DFT results

AlBaSiH (space group P3m1, no. 156), (11-20) surface plane, top layer AlBaSiH, then AlBaSiH / DFT-r2SCAN / occupied surface-state energy referenced to the valence band top 0.13 eV / mean of the two principal surface stresses (tension positive) 1.2 N/m
NiCu2O3 (space group Pmmn, no. 59), (100) surface plane, top layer NiCu2O3, then NiCu2O3 / r²SCAN+U / occupied surface-state energy referenced to the valence band top 0.19 eV / unoccupied surface-state depth (Ec − Ess) 0.55 eV / mean of the two principal surface stresses (tension positive) 2.3 N/m
WSrBa2O6 (space group I4/m, no. 87), (100) surface plane, top layer O, then O and Ba2SrWO2 / DFT-r2SCAN / occupied surface-state energy referenced to the valence band top 0.60 eV / mean of the two principal surface stresses (tension positive) 0.3 N/m
K2H6TeO10Se (space group C2/c, no. 15), (111) surface plane, top layer KH2, then K / DFT-r2SCAN / occupied surface-state energy referenced to the valence band top 0.18 eV / mean of the two principal surface stresses (tension positive) 0.2 N/m